Relaxed structures from a DFT study of Ru(MeCp)2 adsorbed on Ru(0001) precovered with 7.5 NH per nm²

They can include metastable forms and reference structures, such as a clean host or a free molecule. Learned potentials proposed many of the starting structures, and made any amorphous part.

A slab (C12H26N12Ru101), relaxed in rev-vdW-DF2 with the first 50 atoms held:
151
Lattice="13.5531 0 0 -6.7765 11.7373 0 0 0 27.5" pbc="T T F"
Ru 0 1.565 6
Ru 2.711 1.565 6
Ru 5.421 1.565 6
Ru 8.132 1.565 6
Ru 10.842 1.565 6
Ru -1.355 3.912 6
Ru 1.355 3.912 6
Ru 4.066 3.912 6
Ru 6.777 3.912 6
Ru 9.487 3.912 6
Ru -2.711 6.26 6
Ru 0 6.26 6
Ru 2.711 6.26 6
Ru 5.421 6.26 6
Ru 8.132 6.26 6
Ru -4.066 8.607 6
Ru -1.355 8.607 6
Ru 1.355 8.607 6
Ru 4.066 8.607 6
Ru 6.776 8.607 6
Ru -5.421 10.955 6
Ru -2.711 10.955 6
Ru 0 10.955 6
Ru 2.711 10.955 6
Ru 5.421 10.955 6
Ru 1.355 0.782 8.138
Ru 4.066 0.782 8.138
Ru 6.777 0.782 8.138
Ru 9.487 0.782 8.138
Ru 12.198 0.782 8.138
Ru 0 3.13 8.138
Ru 2.711 3.13 8.138
Ru 5.421 3.13 8.138
Ru 8.132 3.13 8.138
Ru 10.843 3.13 8.138
Ru -1.355 5.477 8.138
Ru 1.355 5.477 8.138
Ru 4.066 5.477 8.138
Ru 6.777 5.477 8.138
Ru 9.487 5.477 8.138
Ru -2.711 7.825 8.138
Ru 0 7.825 8.138
Ru 2.711 7.825 8.138
Ru 5.421 7.825 8.138
Ru 8.132 7.825 8.138
Ru -4.066 10.172 8.138
Ru -1.355 10.172 8.138
Ru 1.355 10.172 8.138
Ru 4.066 10.172 8.138
Ru 6.777 10.172 8.138
Ru 5.407 1.579 10.221
Ru 10.873 1.558 10.23
Ru 1.355 3.915 10.238
Ru 8.114 6.248 10.225
Ru -2.729 6.253 10.246
Ru 5.433 6.254 10.241
Ru -1.336 8.613 10.248
Ru 1.36 8.592 10.227
Ru 4.057 8.607 10.248
Ru -2.688 10.98 10.241
Ru 5.403 10.969 10.244
Ru -0.025 1.548 10.289
Ru 2.728 1.552 10.286
Ru 8.14 1.557 10.285
Ru -1.35 3.9 10.262
Ru 4.071 3.916 10.251
Ru 6.771 3.933 10.285
Ru 9.499 3.905 10.295
Ru 0.018 6.277 10.273
Ru 2.714 6.257 10.267
Ru -4.072 8.601 10.289
Ru 6.784 8.6 10.297
Ru -5.422 10.948 10.281
Ru -0.011 10.945 10.324
Ru 2.716 10.961 10.297
Ru 1.359 0.82 12.331
Ru 8.089 3.171 12.334
Ru -1.412 5.455 12.339
Ru -2.644 7.819 12.342
Ru 0.051 3.124 12.378
Ru 5.415 3.123 12.355
Ru 2.711 3.152 12.367
Ru 9.557 5.448 12.442
Ru 1.367 5.466 12.382
Ru 4.079 5.479 12.364
Ru 2.71 7.843 12.361
Ru 5.35 7.811 12.376
Ru 4.132 10.121 12.376
Ru 4.058 0.815 12.477
Ru 6.848 0.778 12.486
Ru 9.422 0.774 12.463
Ru 12.222 0.813 12.494
Ru 10.867 3.202 12.468
Ru 6.756 5.445 12.484
Ru 0.008 7.81 12.478
Ru 8.16 7.879 12.489
Ru -1.397 10.146 12.484
Ru 6.834 10.131 12.474
Ru -4.13 10.158 12.465
Ru 1.387 10.24 12.496
N 10.802 1.614 13.669
N 5.461 1.651 13.683
N 1.376 3.903 13.675
N 8.18 6.224 13.657
N 5.338 6.283 13.683
N -1.394 8.528 13.715
N 1.439 8.59 13.677
N 5.436 10.905 13.675
N -2.784 10.979 13.691
N 8.145 0.018 13.818
N -2.632 4.763 13.774
N -5.409 9.399 13.806
H 5.45 1.643 14.71
H 10.765 1.591 14.694
H 1.399 3.899 14.699
H 8.216 6.16 14.684
H 5.321 6.309 14.709
H -1.395 8.56 14.743
H 1.427 8.581 14.702
H 5.417 10.897 14.702
H -2.78 10.961 14.719
H 8.153 0.046 14.844
H -2.688 4.811 14.801
H -5.394 9.443 14.829
H 8.868 3.567 14.957
H -3.649 7.329 15.137
H 6.422 4.494 15.518
C 8.954 3.56 16.046
H 7.227 7.681 16.003
C -3.547 7.159 16.21
H 11.089 2.908 16.402
H -1.415 6.458 16.361
C 6.487 4.214 16.58
H 5.835 3.334 16.722
C 10.12 3.2 16.804
C -2.349 6.711 16.86
C 7.897 3.891 16.96
C 7.617 7.926 17.003
H 7.604 9.026 17.105
H 6.073 5.028 17.196
C 8.998 7.384 17.213
Ru 9.596 5.271 17.28
H 6.917 7.522 17.75
C 9.788 3.305 18.195
C 8.423 3.734 18.288
C -2.603 6.666 18.27
C -3.958 7.081 18.486
H 10.452 3.095 19.029
H -1.893 6.372 19.039
H 7.869 3.902 19.21
H 9.097 7.159 19.45

A slab (C12H26N12Ru101), relaxed in rev-vdW-DF2 with the first 50 atoms held:
151
Lattice="13.5531 0 0 -6.7765 11.7373 0 0 0 27.5" pbc="T T F"
Ru 0 1.565 6
Ru 2.711 1.565 6
Ru 5.421 1.565 6
Ru 8.132 1.565 6
Ru 10.842 1.565 6
Ru -1.355 3.912 6
Ru 1.355 3.912 6
Ru 4.066 3.912 6
Ru 6.777 3.912 6
Ru 9.487 3.912 6
Ru -2.711 6.26 6
Ru 0 6.26 6
Ru 2.711 6.26 6
Ru 5.421 6.26 6
Ru 8.132 6.26 6
Ru -4.066 8.607 6
Ru -1.355 8.607 6
Ru 1.355 8.607 6
Ru 4.066 8.607 6
Ru 6.776 8.607 6
Ru -5.421 10.955 6
Ru -2.711 10.955 6
Ru 0 10.955 6
Ru 2.711 10.955 6
Ru 5.421 10.955 6
Ru 1.355 0.782 8.138
Ru 4.066 0.782 8.138
Ru 6.777 0.782 8.138
Ru 9.487 0.782 8.138
Ru 12.198 0.782 8.138
Ru 0 3.13 8.138
Ru 2.711 3.13 8.138
Ru 5.421 3.13 8.138
Ru 8.132 3.13 8.138
Ru 10.843 3.13 8.138
Ru -1.355 5.477 8.138
Ru 1.355 5.477 8.138
Ru 4.066 5.477 8.138
Ru 6.777 5.477 8.138
Ru 9.487 5.477 8.138
Ru -2.711 7.825 8.138
Ru 0 7.825 8.138
Ru 2.711 7.825 8.138
Ru 5.421 7.825 8.138
Ru 8.132 7.825 8.138
Ru -4.066 10.172 8.138
Ru -1.355 10.172 8.138
Ru 1.355 10.172 8.138
Ru 4.066 10.172 8.138
Ru 6.777 10.172 8.138
Ru 0.001 1.559 10.249
Ru 4.065 3.909 10.248
Ru 6.789 3.895 10.238
Ru -2.725 6.27 10.229
Ru 2.728 6.272 10.231
Ru -4.042 8.63 10.239
Ru 4.052 8.626 10.235
Ru -2.722 10.969 10.218
Ru 2.737 10.966 10.228
Ru 2.706 1.563 10.258
Ru 5.419 1.577 10.285
Ru 8.146 1.563 10.254
Ru 10.837 1.554 10.291
Ru -1.35 3.915 10.264
Ru 1.358 3.908 10.262
Ru 9.482 3.9 10.27
Ru 5.41 6.246 10.322
Ru -0.006 6.25 10.267
Ru 8.135 6.263 10.288
Ru -1.378 8.597 10.293
Ru 1.378 8.591 10.29
Ru 6.78 8.611 10.283
Ru -5.4 10.934 10.292
Ru 5.407 10.94 10.285
Ru 0.004 10.955 10.285
Ru 1.346 0.828 12.344
Ru 4.085 0.77 12.349
Ru 10.829 3.093 12.33
Ru 6.769 0.824 12.373
Ru 12.203 0.811 12.355
Ru 2.72 3.065 12.372
Ru 0 3.186 12.352
Ru 9.547 5.432 12.366
Ru 2.717 7.781 12.449
Ru -0.005 7.919 12.376
Ru -4.038 10.175 12.443
Ru 4.067 10.17 12.429
Ru 6.79 10.243 12.364
Ru 9.508 0.804 12.471
Ru 5.392 3.122 12.46
Ru 8.17 3.173 12.471
Ru -1.328 5.437 12.476
Ru 3.998 5.437 12.487
Ru 1.282 5.456 12.474
Ru 6.797 5.558 12.465
Ru -2.719 7.772 12.477
Ru 5.491 7.803 12.463
Ru 8.072 7.818 12.459
Ru 1.29 10.121 12.464
Ru -1.279 10.164 12.474
N 8.111 1.58 13.67
N 3.994 3.806 13.705
N 6.788 3.969 13.659
N -2.713 6.171 13.712
N 2.622 6.254 13.714
N -4.111 8.609 13.675
N 4.12 8.601 13.657
N 2.702 10.946 13.656
N -2.661 11.028 13.675
N -0.014 4.622 13.767
N 6.789 7.054 13.801
N -0.002 9.344 13.803
H 6.879 10.419 14.296
C 6.812 11.565 14.328
H 2.223 0.377 14.732
H 8.102 1.594 14.696
H 4.012 3.829 14.733
H 6.76 3.966 14.686
H -2.721 6.176 14.739
H 2.625 6.245 14.742
H -4.107 8.577 14.702
H 4.093 8.587 14.685
H 2.641 10.906 14.683
H -2.616 10.968 14.7
H 11.378 0.087 14.808
C 12.383 0.496 14.843
C 1.171 0.646 14.801
H -0.013 4.665 14.792
H 6.79 7.053 14.828
H -0.002 9.376 14.829
H 11.463 3.35 15.219
C -0.788 1.692 15.547
C 0.638 1.778 15.513
H 1.235 2.596 15.911
C 11.803 2.712 16.058
H 10.911 2.237 16.491
Ru -6.689 11.694 16.578
H -3.78 9.675 16.737
H -1.289 3.353 16.825
H 7.145 8.795 16.97
C 7.075 9.732 17.521
H -3.332 11.189 17.558
C -3.918 10.263 17.657
H 4.858 9.966 17.861
C -5.364 10.561 17.895
C 5.867 10.351 17.985
H -3.489 9.682 18.491
C -5.898 11.693 18.602
C 6.226 11.567 18.656
H 1.466 0.767 19.027
H 12.315 0.527 19.129

A slab (C12H26N12Ru101), relaxed in rev-vdW-DF2 with the first 50 atoms held:
151
Lattice="13.5531 0 0 -6.7765 11.7373 0 0 0 27.5" pbc="T T F"
Ru 0 1.565 6
Ru 2.711 1.565 6
Ru 5.421 1.565 6
Ru 8.132 1.565 6
Ru 10.842 1.565 6
Ru -1.355 3.912 6
Ru 1.355 3.912 6
Ru 4.066 3.912 6
Ru 6.777 3.912 6
Ru 9.487 3.912 6
Ru -2.711 6.26 6
Ru 0 6.26 6
Ru 2.711 6.26 6
Ru 5.421 6.26 6
Ru 8.132 6.26 6
Ru -4.066 8.607 6
Ru -1.355 8.607 6
Ru 1.355 8.607 6
Ru 4.066 8.607 6
Ru 6.776 8.607 6
Ru -5.421 10.955 6
Ru -2.711 10.955 6
Ru 0 10.955 6
Ru 2.711 10.955 6
Ru 5.421 10.955 6
Ru 1.355 0.782 8.138
Ru 4.066 0.782 8.138
Ru 6.777 0.782 8.138
Ru 9.487 0.782 8.138
Ru 12.198 0.782 8.138
Ru 0 3.13 8.138
Ru 2.711 3.13 8.138
Ru 5.421 3.13 8.138
Ru 8.132 3.13 8.138
Ru 10.843 3.13 8.138
Ru -1.355 5.477 8.138
Ru 1.355 5.477 8.138
Ru 4.066 5.477 8.138
Ru 6.777 5.477 8.138
Ru 9.487 5.477 8.138
Ru -2.711 7.825 8.138
Ru 0 7.825 8.138
Ru 2.711 7.825 8.138
Ru 5.421 7.825 8.138
Ru 8.132 7.825 8.138
Ru -4.066 10.172 8.138
Ru -1.355 10.172 8.138
Ru 1.355 10.172 8.138
Ru 4.066 10.172 8.138
Ru 6.777 10.172 8.138
Ru 2.698 1.584 10.238
Ru 8.161 1.576 10.242
Ru 1.363 3.921 10.236
Ru 5.424 6.237 10.232
Ru 2.722 6.255 10.248
Ru -1.354 8.584 10.244
Ru 1.354 8.611 10.232
Ru -5.401 10.972 10.238
Ru 2.691 10.971 10.237
Ru 10.828 1.536 10.282
Ru 0.02 1.556 10.295
Ru 5.427 1.558 10.285
Ru -1.34 3.917 10.267
Ru 4.04 3.928 10.32
Ru 6.795 3.905 10.278
Ru 9.478 3.914 10.268
Ru 8.128 6.24 10.26
Ru -2.708 6.262 10.259
Ru 0.013 6.256 10.279
Ru -4.039 8.608 10.268
Ru 4.074 8.606 10.29
Ru 6.77 8.606 10.283
Ru -2.718 10.942 10.316
Ru 0.005 10.956 10.292
Ru 5.422 10.954 10.273
Ru 12.204 0.869 12.343
Ru 10.882 3.096 12.314
Ru 5.409 3.181 12.333
Ru 8.172 7.8 12.348
Ru -0.1 3.087 12.407
Ru 8.129 3.204 12.407
Ru -1.327 5.442 12.358
Ru 6.846 5.449 12.391
Ru 9.426 5.404 12.398
Ru 2.645 7.801 12.36
Ru 0.026 7.873 12.356
Ru 1.428 10.122 12.367
Ru 1.353 0.77 12.458
Ru 4.143 0.767 12.472
Ru 6.715 0.77 12.452
Ru 9.522 0.781 12.486
Ru 2.716 3.124 12.46
Ru 1.33 5.506 12.466
Ru 4.079 5.479 12.491
Ru 5.457 7.885 12.468
Ru -4.111 10.139 12.485
Ru 4.11 10.137 12.485
Ru -1.318 10.236 12.501
Ru 6.704 10.152 12.465
Ru -2.688 7.821 12.572
N 8.101 1.648 13.637
N 1.236 3.894 13.636
N -2.704 6.074 13.633
N 2.769 1.56 13.681
N 5.538 6.241 13.661
N 2.682 6.33 13.7
N -4.152 8.564 13.724
N -1.209 8.633 13.712
N 2.713 10.898 13.697
N -5.507 10.959 13.693
N 5.44 0.021 13.811
N 5.425 9.38 13.801
H 2.74 1.536 14.708
H 8.074 1.636 14.663
H 1.23 3.869 14.663
H -2.723 6.007 14.666
H 2.688 6.321 14.727
H 5.553 6.257 14.687
H -1.199 8.627 14.739
H -5.506 10.943 14.72
H 2.694 10.889 14.723
H 5.434 0.039 14.837
H -4.181 8.592 14.75
H 5.443 9.392 14.827
H -1.665 4.049 14.997
H 8.687 6.282 15.179
H 7.643 3.82 15.496
H 10.193 2.038 15.602
C -1.643 4.143 16.084
C 8.799 6.211 16.262
H -0.428 6.008 16.409
H 11.305 1.098 16.611
C 10.607 1.954 16.619
C 7.416 4.021 16.555
H 6.34 4.261 16.618
C -0.979 5.17 16.833
H -3.584 8.061 16.834
C 11.318 3.212 17
H 7.584 3.104 17.14
C 8.248 5.155 17.064
C -4.097 7.147 17.131
H 9.793 1.719 17.322
Ru 10.433 5.198 17.337
C -1.153 4.878 18.226
C -1.928 3.674 18.328
C 8.568 5.45 18.434
C 9.309 6.678 18.478
H -0.765 5.46 19.058
H 11.325 3.185 19.253
H 8.288 4.844 19.293
H -3.865 7.166 19.372

A slab (C12H26N12Ru101), relaxed in rev-vdW-DF2 with the first 50 atoms held:
151
Lattice="13.5531 0 0 -6.7765 11.7373 0 0 0 27.5" pbc="T T F"
Ru 0 1.565 6
Ru 2.711 1.565 6
Ru 5.421 1.565 6
Ru 8.132 1.565 6
Ru 10.842 1.565 6
Ru -1.355 3.912 6
Ru 1.355 3.912 6
Ru 4.066 3.912 6
Ru 6.777 3.912 6
Ru 9.487 3.912 6
Ru -2.711 6.26 6
Ru 0 6.26 6
Ru 2.711 6.26 6
Ru 5.421 6.26 6
Ru 8.132 6.26 6
Ru -4.066 8.607 6
Ru -1.355 8.607 6
Ru 1.355 8.607 6
Ru 4.066 8.607 6
Ru 6.776 8.607 6
Ru -5.421 10.955 6
Ru -2.711 10.955 6
Ru 0 10.955 6
Ru 2.711 10.955 6
Ru 5.421 10.955 6
Ru 1.355 0.782 8.138
Ru 4.066 0.782 8.138
Ru 6.777 0.782 8.138
Ru 9.487 0.782 8.138
Ru 12.198 0.782 8.138
Ru 0 3.13 8.138
Ru 2.711 3.13 8.138
Ru 5.421 3.13 8.138
Ru 8.132 3.13 8.138
Ru 10.843 3.13 8.138
Ru -1.355 5.477 8.138
Ru 1.355 5.477 8.138
Ru 4.066 5.477 8.138
Ru 6.777 5.477 8.138
Ru 9.487 5.477 8.138
Ru -2.711 7.825 8.138
Ru 0 7.825 8.138
Ru 2.711 7.825 8.138
Ru 5.421 7.825 8.138
Ru 8.132 7.825 8.138
Ru -4.066 10.172 8.138
Ru -1.355 10.172 8.138
Ru 1.355 10.172 8.138
Ru 4.066 10.172 8.138
Ru 6.777 10.172 8.138
Ru 6.759 3.906 10.234
Ru 9.483 3.902 10.25
Ru 0.005 6.241 10.228
Ru -2.692 6.26 10.246
Ru 2.704 6.259 10.244
Ru -4.049 8.627 10.234
Ru 4.05 8.623 10.232
Ru -2.727 10.964 10.224
Ru 2.733 10.952 10.223
Ru 0.003 1.569 10.26
Ru 2.731 1.569 10.302
Ru 5.414 1.581 10.272
Ru 8.145 1.562 10.282
Ru 10.851 1.556 10.274
Ru -1.34 3.923 10.268
Ru 1.363 3.911 10.261
Ru 4.075 3.898 10.258
Ru 5.431 6.269 10.28
Ru 8.126 6.254 10.286
Ru -1.367 8.586 10.32
Ru 1.354 8.609 10.291
Ru 6.772 8.612 10.288
Ru -5.401 10.94 10.283
Ru 5.39 10.938 10.299
Ru 0.007 10.953 10.282
Ru 1.353 0.816 12.345
Ru 0.027 3.126 12.308
Ru 9.553 5.467 12.341
Ru 6.753 0.806 12.363
Ru 12.253 0.804 12.359
Ru 2.644 3.145 12.403
Ru 10.814 3.09 12.358
Ru 1.372 5.499 12.365
Ru 3.997 5.467 12.36
Ru 2.774 7.778 12.359
Ru -4.07 10.157 12.432
Ru 6.774 10.243 12.362
Ru 4.065 0.779 12.472
Ru 9.485 0.848 12.453
Ru 8.215 3.122 12.451
Ru -1.358 5.452 12.475
Ru 6.801 5.552 12.459
Ru -2.755 7.785 12.486
Ru 5.457 7.796 12.475
Ru 8.063 7.805 12.464
Ru 0.031 7.883 12.487
Ru -1.285 10.128 12.471
Ru 1.285 10.165 12.459
Ru 4.053 10.163 12.46
Ru 5.412 3.142 12.565
N 5.468 1.507 13.717
N 3.922 3.991 13.694
N 6.884 3.982 13.673
N -2.75 6.17 13.722
N 0.082 6.23 13.667
N -4.148 8.611 13.687
N 4.061 8.554 13.688
N -2.716 10.925 13.663
N 2.67 11.001 13.661
N 9.548 2.385 13.774
N 6.766 7.05 13.794
N 0.015 9.394 13.812
H 6.689 10.466 14.316
C 6.737 11.608 14.341
H 5.415 1.494 14.743
H 3.92 4.006 14.721
H 6.904 3.995 14.7
H -2.742 6.207 14.749
H 0.072 6.233 14.693
H -4.149 8.614 14.715
H 4.046 8.556 14.715
H -2.674 10.878 14.691
H 2.615 10.97 14.688
H 2.183 0.192 14.754
H 11.33 0.372 14.802
C 1.168 0.572 14.816
C 12.374 0.673 14.834
H 9.497 2.384 14.799
H 6.775 7.048 14.821
H 0.016 9.417 14.839
H -1.725 3.664 15.21
C -0.669 1.839 15.519
C 0.759 1.773 15.489
H 1.433 2.536 15.873
C -1.477 2.979 16.043
H 11.134 2.631 16.494
Ru -0.005 0.048 16.593
H -0.915 3.537 16.807
H 7.114 8.909 17.131
C 6.946 9.861 17.631
H 4.7 10.011 17.693
C 5.67 10.445 17.925
H -4.519 10.603 18.042
C -5.594 10.758 18.106
C 5.898 11.697 18.585
C 0.542 0.165 18.697
H 11.909 0.643 18.945
H 2.213 1.495 18.946
H 0.631 2.23 19.294
C 1.222 1.308 19.381
H 1.36 1.097 20.455
